Computed values

We ran r2SCAN+rVV10 on polar Pca2₁ orthorhombic HfO₂ ((111) film, equibiaxial strain 0%, single domain, long axis labelled 1, polarization axis labelled 3 with its sense taken from the fluorite parent) (remark: not checked against measurements) and found that its C11 is 414 GPa, its C22 is 420 GPa, its C33 is 408 GPa, its C23 is 135 GPa, its C13 is 121 GPa and its C12 is 160 GPa.
When the reaction O-H* + MoO2Cl2 → O-MoO2Cl* + HCl at a full inhibitor layer of hexamethyldisilazane (bound by SiMe3(NHSiMe3) + H* → SiC3H9* + SiC3H11N; 2.8 per nm²), less one molecule per cell, on amorphous SiO2 with 4.1 OH per nm² (1.45 nm² cell, gas at 10 Pa) is calculated with transition-state theory on r2SCAN+rVV10 (remark: not checked against measurements; one patch of a glass that a learned potential made; the slab has a lower form; with estimated vibrations), the common logarithm of k_des in s⁻¹ for the volatile product at 400 °C is 12.0 and the log10 of the reaction probability per impingement at T = 400 °C is -5.9.
We ran transition-state theory on ωB97M-V//r2SCAN+rVV10 on the reaction SiH4 → SiH3* + H* on amorphous Al₂O₃ with 7.2 OH/nm² (cell footprint 1.11 nm², gas pressure set to 10 Pa) (remark: r2SCAN+rVV10 missed its lab check on sticking probabilities; includes a surface proton's move; one patch of a glass that a learned potential made; the product can fall back, so it assumes a further step that takes 1 s; the slab has a lower form; with estimated vibrations) and found that its log10 of the site-normalized net reaction rate in s⁻¹ at 150 °C, with competing channels neglected is -15.8, its log10 of the site-normalized net reaction rate in s⁻¹ at 250 °C, with competing channels neglected is -15.4, its log10 of the site-normalized net reaction rate in s⁻¹ at 350 °C, with competing channels neglected is -15.2 and its log10 of the site-normalized net reaction rate in s⁻¹ at 450 °C, with competing channels neglected is -15.0.
When gaseous Ba(OH)2⁻ (doublet, anion of: dihydroxobarium) is calculated with ωB97X-D3(BJ), the zero-point vibrational energy is 0.628 eV, the harmonic frequency of the softest vibrational mode is 96 cm⁻¹ and the highest ν_harm is 3955 cm⁻¹.
We ran HISS on near-interfacial V_O defect with one N atom added, a-HfO₂ on a-InGaZn₄O₇ (at a depth of 0.9 Å in amorphous InGaZn₄O₇ from interface 2) (remark: one site in one model; shallow levels aren't counted; includes a wider rearrangement of the stack) and found that its stable charge state at the VBM of amorphous InGaZn₄O₇ is 4 e and its q at EF = E_CBM of amorphous InGaZn₄O₇ is -1 e.
When gaseous AlH3(SMe2) (name: (dimethyl sulfide)trihydridoaluminium) is calculated with binary-encounter-Bethe (BEB) theory on Hartree-Fock orbitals with an ωB97M-V threshold (remark: not checked against measurements), the total electron-impact ionization cross section at 10 eV is 0.00754 Å², the total electron-impact ionization cross section at 12 eV is 0.985 Å², the total electron-impact ionization cross section at 15 eV is 2.71 Å², the total electron-impact ionization cross section at 20 eV is 5.97 Å², the total electron-impact ionization cross section at 30 eV is 10.3 Å² and the total electron-impact ionization cross section at 50 eV is 13.4 Å².
When an O atom (bonded to 2 In and 1 Zn; 2.74 Å from the defect) at an O vacancy (charge 0; the missing O was bonded to 1 In, 1 Ga and 1 Zn; nearest metals Zn at 1.7 Å, In at 2.0 Å, Ga at 2.6 Å, Zn at 3.2 Å and Ga at 3.6 Å) in amorphous phase of In-Ga-Zn-O with 1:3:2 cation stoichiometry is calculated with LAK on r2SCAN geometries (remark: such values missed their lab check; a learned potential made the glass), the ¹⁷O quadrupolar coupling constant C_Q is 3.76 MHz.
When iron-doped tetragonal HfO₂ (space group P42/nmc) with Fe on 12.5% of its cation sites and compensating vacancies on 3.12% of its O sites (fully relaxed Hf₂₈Fe₄O₆₂ supercell, one special quasi-random structure) is calculated with r2SCAN+rVV10 (remark: not checked against measurements; the tetragonal cell is distorted, and is tetragonal only on average), the min(apc, bpc, cpc) is 5.037 Å, the pseudocubic lattice parameter bpc, with apc ≤ bpc ≤ cpc is 5.074 Å and the longest edge of the pseudocubic cell is 5.109 Å.